According to RPBE ΔSCF on r²SCAN+rVV10 geometries, a C atom (bonded to H and 2 C; one of 3 alike) of intact adsorbed benzaldehyde on TiN(100) (clean surface) (adsorbate coverage of 0.86 per nm²) (remark: not checked against measurements) has a core-level C 1s binding-energy shift (relative to C bonded to H and 2 C in gaseous benzaldehyde, 1.39 and 1.39 Å from its heavy neighbours, after adding the adsorbate-free surface's work function) of -3.40 eV. At the HSE06 hybrid DFT level, Se on O's site in InGaZnO4 [P2/m] (Ga and Zn ordered in rows, charge +3, spin 1/2, on the O site with 1 Ga and 3 In at a mean 2.15 Å, about C1 symmetry, nucleus: O with 1 Se at 1.84 Å, 1 Ga at 1.93 Å and 1 Zn at 2.11 Å, 1.84 Å from the atom with the most spin) (remark: this charge is never the stable one) shows a ¹⁷O isotropic hyperfine coupling constant of -2.84 MHz, an axial component of the ¹⁷O hyperfine tensor, (A∥ − A_iso)/2 of -7.70 MHz, a ¹⁷O NQCC of -7.39 MHz, a quadrupolar asymmetry parameter ηQ of 0.65, an atomic spin population (Voronoi partitioning) of 0.036 electrons and an integrated s spin density inside the atomic PAW sphere of 0.001 electrons. According to ωB97X-D3(BJ), the reactant complex of the gas-phase oxidative addition RhCp(CO) + HCl → RhHCpCl(CO) (spin multiplicity 1) has a r_Cl–H (bond cleaved in the reaction) of 1.29 Å, a MBO of the Cl–H bond that breaks in the reaction of 0.94, a Rh-Cl bond distance (bond that forms during the reaction) of 2.41 Å, a Mayer bond order of the Rh–Cl bond formed in the reaction of 0.42, a Rh-H bond distance (bond that forms during the reaction) of 2.99 Å and a Mayer bond order of the Rh–H bond formed in the reaction of 0.00. According to r2SCAN meta-GGA, an O vacancy (charge +1; the missing O was bonded to 4 Zn; nearest metals Zn at 1.8 Å, Zn at 2.0 Å, Zn at 2.2 Å, Zn at 2.7 Å and Zn at 3.6 Å) in a-GaZnO (Ga:Zn = 1:5) (remark: not checked against measurements; a learned potential made the glass; this form is never the stable one in HSE06) has a second-moment width √M2 of the full In, Ga and H ESR hyperfine envelope of 0.4 mT, an rms EPR linewidth ΔB_rms (whole pattern, In, Ga and H hyperfine structure, top-contributing nucleus left out) of 0.3 mT and a spin-density participation ratio normalised to a cell of about 150 atoms of 0.080. At the r2SCAN meta-GGA level, interstitial O in amorphous In-Ga-Zn oxide (In:Ga:Zn = 1:4:1) (at a site where it rests at charge 0 as a peroxide ion, with O bonded to Ga at 1.92 Å, Ga at 1.95 Å, and O bonded to Ga at 2.03 Å, Zn at 2.06 Å, Fermi level at the conduction band minimum, against ½O2) (remark: a learned potential made the glass; not checked against measurements, and a related check on crystals missed; one site in one model) shows a defect formation energy E^f[X^q] for q = 0 of 0.59 eV and a defect formation energy E^f[X^q] for q = -2 of -0.98 eV. At the HSE06-D3(BJ)//r²SCAN+rVV10 level, the reaction Ru(chd)(CO)3 → RuC9H8O3(NH2)* (in which the surface's Si-N bond parts, with what it took from the surface in brackets; Ru(chd)(CO)3 = tricarbonyl(1,3-cyclohexadiene)ruthenium) at a full inhibitor layer of butanal (bound by butanal → C4H8O*; 0.9 per nm²) on a-Si3N4 with an areal density of 4.3 per nm² for NH2 and 4.3 per nm² for NH (1.16 nm² periodic slab model) (remark: not checked against measurements; its edge-sharing tetrahedra may be unusually reactive; one patch of a glass that a learned potential made; the slab has a lower form) shows an ETS − E(separated reactants) of 0.44 eV, an activation barrier relative to the adsorbed state of 1.34 eV, a shift of the transition-state energy by the inhibitor, inhibited less uninhibited surface, each at its best site of -0.36 eV and an adsorbed-product state energy with respect to the isolated reactants of -0.01 eV. At the r²SCAN+rVV10//rev-vdW-DF2 level, an adlayer of atomic Mo on Si-terminated Mo5Si3(110) (1.01 nm² cell) (remark: not checked against measurements; at best metastable in rev-vdW-DF2; lies above a mixture of thinner and denser layers in rev-vdW-DF2) shows an average formation energy per adsorbate with respect to solid Mo, 15.9 adsorbates/nm² of 0.71 eV. At the B2GP-PLYP-D3(BJ)//ωB97X-D3(BJ) level, the O-loss channel forming MoOS⁻ in DEA to gaseous MoO2S (remark: not checked against measurements) shows a thermodynamic threshold energy at 0 K of 3.95 eV. According to PBEsol on rescaled r²SCAN geometries, an extra O atom in amorphous Ti42Si8N50 (mean over cells, without zero-point energy) (remark: not checked against measurements; a learned potential made the glass) has a ΔE_sol per atom from triplet O2(g) at the lowest-energy site of -4.40 eV. At the HSE06 on r²SCAN geometries level, an O atom (bonded to 2 In and 1 Ga; 3.57 Å from the defect) at interstitial H (charge -1; as a hydroxyl; nearest metals Ga at 2.5 Å, In at 2.6 Å, Ga at 2.8 Å, In at 3.2 Å and In at 3.3 Å) in a-InGaO (In:Ga = 1:1) (remark: such values missed their lab check; a learned potential made the glass; metals trap two of the electrons, and in HSE06 such forms are almost never as stable as charge +1) shows an electric quadrupole coupling constant C_Q of the O-17 nucleus of 6.10 MHz. According to rev-vdW-DF2//r²SCAN+rVV10, the reaction [C5H7O2]* + Mo(NMe2)4 → NMe2* + [C5H7O2]Mo(NMe2)3* (Mo(NMe2)4 = tetrakis(dimethylamido)molybdenum) at a full inhibitor layer of acetylacetone (enol) (bound by Hacac → C5H7O2* + ½ H2; 2.7 per nm²), less one molecule per cell, on bare tungsten(110) (1.48 nm² periodic slab model) (remark: not checked against measurements; from a constrained structure, not a true saddle; its electronic state is in doubt) has an activation barrier relative to the adsorbed state of 2.62 eV. According to LAK on r²SCAN geometries, a Ga atom (bonded to 4 O; 3.23 Å from the defect) at an O vacancy holding two H (charge 0; as two H on metals; the missing O was bonded to 4 Ga; nearest metals Ga at 1.8 Å, Ga at 2.1 Å, Ga at 2.2 Å, Ga at 2.3 Å and Ga at 3.2 Å) in a-Ga2O3 (remark: such values missed their lab check; a learned potential made the glass) has a gallium-71 quadrupolar coupling C_Q of 24.0 MHz. At the CCSD(T)//ωB97X-D3(BJ) level, the gas-phase dissociative electron attachment e⁻ + InMe2(nPr) → InMe2⁻ + nPr (remark: not checked against measurements) shows a thermodynamic threshold energy at 0 K of 1.26 eV. At the CCSD(T)//ωB97X-D3(BJ) level, the gas-phase dissociation AsH2(OSiMe3) → AsH(OSiMe3) + H (remark: not checked against measurements) shows a dissociation energy at 0 K of 2.93 eV. According to r²SCAN+rVV10, SrZrO3 (perovskite, 8 f.u. cell, 6 Ca in place of Sr) (one SQS supercell relaxed to zero stress, P21/m symmetry) (remark: not checked against measurements) has an avg. bond distance for Ca of 2.458 Å, a shortest Ca bond length of 2.326 Å, an effective coordination number of Ca of 6.3, a maximum displacement d_max of Ca from its ideal site of 0.31 Å, an avg. bond distance for Sr of 2.580 Å and a shortest Sr bond length of 2.440 Å. According to r²SCAN + transition-state theory with r²SCAN vibrations, a vacancy on the Ta sublattice in tetragonal ditantalum silicide [I4/mcm] (remark: this method missed its lab check on diffusion in compounds) has a lg D of the defect itself, ⊥ c, 300 °C, D in cm² s⁻¹ of -28.8.